DFT results

Mg₄AsSe₂Cl in I4/mmm; DFT (PBEsol); bulk elastic modulus: 55 GPa
SrCaPt₂Ga in Imm2; SevenNet-0 (machine-learned potential); bulk elastic modulus: 74 GPa
Hf₂W₃CN₄ in P3m1; DFT (PBEsol); bulk elastic modulus: 337 GPa
In2Si2O7 in C2/m; DFT (PBEsol); bulk elastic modulus: 162 GPa
LaLuNi₆Cu₄ in P6/mmm; DFT (PBEsol); bulk elastic modulus: 151 GPa
ZrV₅Au₂ in P4̄m2; DFT (PBEsol); bulk elastic modulus: 183 GPa
Sc₂InAlN₄ in Cmmm; DFT-LDA; bulk elastic modulus: 224 GPa
HfSn₂S₆ in R3̄; MACE-MPA-0+D3(BJ) (machine-learned potential); bulk elastic modulus: 45 GPa
CaPbCl₂I₂ in P1̄; r2SCAN+rVV10; bulk elastic modulus: 14 GPa
Al5N2PSbAs in Cm; r2SCAN meta-GGA (remark: doubtful: it relaxed to a cell whose proportions differ from the given one's by over 8%); bulk elastic modulus: 76 GPa
ordered MoSe₀.₅Te₁.₅ in Pm; HSE06+D3(BJ); bulk elastic modulus: 55 GPa
Ti₅Pt₃ in P4̄m2; DFT (PBEsol); bulk elastic modulus: 194 GPa
Mg₆Ga₂N in Fm3̄m; DFT (PBEsol); bulk elastic modulus: 56 GPa
Nb2Ti2CN2 in Imm2; DFT (PBEsol); bulk elastic modulus: 261 GPa
Ga₅AlAs₄Sb₂ in P3m1; DFT (PBEsol); bulk elastic modulus: 61 GPa
MgCu2Se2 in R-3m; DFT (PBEsol); bulk elastic modulus: 77 GPa
HfRhCo₄ in F4̄3m; DFT (PBEsol); bulk elastic modulus: 226 GPa
TiIrGa₅ in P4/mmm; PET-OMat-S (machine-learned potential); bulk elastic modulus: 104 GPa
Hf3NbCN2 in I4mm; DFT (PBEsol); bulk elastic modulus: 237 GPa
Y₂Ir₂Cd in Immm; PET-OMat-S (machine-learned potential); bulk elastic modulus: 109 GPa
MgZnHg₂S₄ in I4̄2m; DFT (PBEsol); bulk elastic modulus: 64 GPa
TaNbZn in P4/nmm; PET-MAD-S 1.6 (machine-learned potential) (remark: doubtful: the cell is unstable against strain in DFT); bulk elastic modulus: 126 GPa
Cs₂MgPbCl₆ in Fm3̄m; DFT (PBEsol); bulk elastic modulus: 30 GPa
MgSnF6 in Fm-3m; DFT-LDA; bulk elastic modulus: 88 GPa
MgYPdAu in F-43m; DFT-LDA; bulk elastic modulus: 107 GPa
Cs₂SrCaH₆ in Fm3̄m; DFT (PBEsol); bulk elastic modulus: 23 GPa
Zn₂Sn₂P₃Sb in C2; DFT (PBEsol); bulk elastic modulus: 65 GPa
Li₂BaAsP in I4mm; DFT (PBEsol); bulk elastic modulus: 45 GPa
PdNi₂Ge₄ in R3̄m; DFT (PBEsol); bulk elastic modulus: 138 GPa
Pb₃Ge₂Si in P3m1; DFT (PBEsol); bulk elastic modulus: 43 GPa
La₂VNiO₆ in R3̄; DFT (PBEsol) (remark: not the ground state); bulk elastic modulus: 181 GPa
Sc₄As₃S in Cmmm; HSE06 hybrid DFT; bulk elastic modulus: 96 GPa